Computed values

Formula; Symmetry; Case; Theory; Remark; Result
Hf3SnC (hafnium tin carbide); Cmcm; (0 1 1) face; GGA-PBEsol; -; E_vac − EF 3.79 eV
MnPt7; P4/mmm; -; r2SCAN meta-GGA; -; theoretical electronic band gap 0.00 eV
Rh8Sn; I4/mmm; -; r2SCAN meta-GGA; -; "theoretical density 12.07 g/cm3; E_hull (compound itself excluded from the hull) 56 meV per atom; cohesive energy 5.24 eV per atom; Fermi-level density of states 1.29 per eV per atom"
NiSiO3; C2/c; (010) surface; r2SCAN+U; -; specific surface energy 1.22 J/m2
CaGe3Se4; Pm; -; a photodiode's simulation (drift-diffusion, with HSE06's gap and carriers and r2SCAN+rVV10's spectrum); -; saturation current density J_sat 1870.0 A/cm²
Sc2AsTe; R-3m; -; r2SCAN+rVV10, for the best-conducting or the mean polarisation; above a zero of ε1 at 1.14 eV that is too damped to count; Epl of the lowest plasmon mode (best-conducting or average polarization) 17.12 eV
Ga2Si2O7; C2/c; -; r2SCAN, of the electrons alone, at long wavelengths; -; "n_max − n_min 0.052; refractive index 1.730"
Hf2AlN MAX phase; -; -; HSE06 hybrid DFT; -; volume 15.7 Å³ per atom
SrCaGe (strontium calcium germanide); Pnma; -; r2SCAN meta-GGA; -; "r2SCAN-BTE κl ∥ a at 300 K 1.71 W/(m·K); κ_lat,b (300 K, BTE, r2SCAN) 1.90 W/(m·K); c-axis lattice thermal conductivity at 300 K from the Boltzmann transport equation with r2SCAN 1.89 W/(m·K); phonon mean free path at 50% cumulative lattice thermal conductivity at 300 K (BTE, r2SCAN) 17.8 nm; κL (avg., isotopically pure, 300 K, r2SCAN-BTE) 1.86 W/(m·K); τ_4ph⁻¹/τ_tot⁻¹ for heat-carrying modes (r2SCAN-BTE, T = 300 K) 10.0 %"
Li5ReN4 (lithium rhenium nitride); Pmmn; -; r2SCANh; -; formation enthalpy -0.78 eV per atom
chalcopyrite BeSnP2; -; -; Kwant, on bands from HSE06 with spin-orbit coupling; for an indirect gap, without phonons; "peak forward tunneling current density -5.7 log₁₀ of A/cm²; tunnelling resistance at zero bias 3 log₁₀ of Ω cm²; tunnelling current at a reverse bias of 0.3 V 0.25 log₁₀ of A/cm²"
YScSe3 (yttrium scandium selenide); Cmcm; -; r2SCAN meta-GGA; -; high-frequency dielectric constant ε∞ (r2SCAN) 8.88